DFT results

crystal	symmetry	case	theory	remark	result
BaGd2PdO5	P4/mbm	-	DFT (r2SCAN)	-	K0 141 GPa
ScMoO2	P-1	-	DFT (r2SCAN)	-	ρ 5.61 g/cm3; decomposition energy (negative if stable) 97 meV atom⁻¹; energy of cohesion 6.54 eV/atom; density of states at the Fermi energy 0.18 per eV per atom
SnCN2	Pnma	non-spin-polarized	DFT (r2SCAN)	-	ρ 4.18 g/cm3; energy of cohesion 4.97 eV/atom
Ru3Pd	P-6m2	-	DFT (r2SCAN)	-	calculated energy gap 0.00 eV
indium vanadate	Pnc2	(111) face	DFT (r2SCAN)	-	γ_surf 1.02 J/m^2
Ti2CS MAX phase	-	-	derived from r²SCAN and from the RPA on formation and cohesion (on r²SCAN's orbitals)	-	absolute difference between the RPA and DFT formation energies 0.06 eV/atom
SrRhCuGe2	I-4m2	-	r²SCAN+rVV10	-	calculated energy gap 0.00 eV
germanium-III	-	-	HSEsol	-	calculated energy gap 1.03 eV
BaZnSbTe4	Pnnm	-	DFT (r2SCAN)	-	ΔHf -0.79 eV/atom
InNbTe3	Pc	-	r²SCAN+rVV10	-	cell volume per atom 29.7 Å³ per atom
K2HfTiTe4	P2/m	non-spin-polarized	DFT (r2SCAN)	-	ρ 5.55 g/cm3; energy of cohesion 3.75 eV/atom; density of states at the Fermi energy 0.865 per eV per atom
Co2RhGa4	I4/mmm	-	DFT (r2SCAN)	-	magnetic moment 0.00 μB/atom
B4CN4	P-3m1	-	r²SCAN+rVV10	-	shear modulus 103 GPa; E 251 GPa
SrLa3Y3HfO12	P1	-	DFT (r2SCAN)	-	shear modulus 68 GPa; E 176 GPa
rubidium ferrite	Pna21	(011) face	r²SCAN+U	may be polar	γ_surf 0.90 J/m^2
Nb4S5	R3m	-	r²SCAN+rVV10	-	ρ 5.84 g/cm3; decomposition energy (negative if stable) 61 meV atom⁻¹; energy of cohesion 5.94 eV/atom; density of states at the Fermi energy 0.57 per eV per atom
AlRhZrO5	Pca21	-	DFT (r2SCAN)	-	ΔHf -2.63 eV/atom
LaCu3AlTc3O12	R-3	-	hybrid DFT (HSE06)	-	maximum magnetic moment on an individual atom 1.70 μ_B; magnetic polarization J 0.34 T
CdGaTe2I	Cm	-	DD-RSH-CAM with spin-orbit coupling	-	calculated DD-RSH-CAM minimum direct gap minus fundamental gap 0.02 eV
TlSnS	P-3m1	-	a learned potential, on a structure that the potential relaxed and DFT didn't	-	volume after relaxation with a machine-learning interatomic potential instead of DFT 32.64 Å³ per atom; MLFF formation energy E_form of the MLFF-optimised structure without DFT re-optimisation -0.231 eV/atom; ΔE_MLIP vs. competing phases (MLIP-relaxed, not DFT-relaxed) 133 meV atom⁻¹
calcium nitride	C2/m	-	DFT (r2SCAN)	-	electronic part of the relative permittivity at the r²SCAN level 5.62
SrCo2GeO6	R-3	-	r²SCAN+U	-	magnetic moment 0.00 μB/atom
Zn3SnO5	Pmn21	-	r²SCAN+rVV10	-	cell volume per atom 11.7 Å³ per atom
MgBeAlNbN4	Pc	-	the RPA on formation and cohesion (on r²SCAN's orbitals)	-	random-phase-approximation (RPA) formation energy -1.13 eV/atom; cohesive energy E_coh from ACFDT-RPA 5.36 eV/atom